Simulation summary

- monoclinic Lu2MgB4O10 (P2_1/c, No. 14): DFT-r2SCAN density ρ 6.43 g/cm³, E_compound − E_competing phases -8 meV atom⁻¹, crystal binding energy relative to isolated atoms 6.84 eV/atom